Computed values

When fluorite titanium dioxide in Fm-3m, no. 225 is calculated with MS2, the mean electron mass is 0.85 electron masses. In experiments on TiO2 (anatase, I41/amd), the electron mass is 1 m_e (approximate).
We ran PBE on In2GaAlO6 in Cm (+1.6% uniaxial strain along [010]) and found that its mean electron mass is 0.22 electron masses.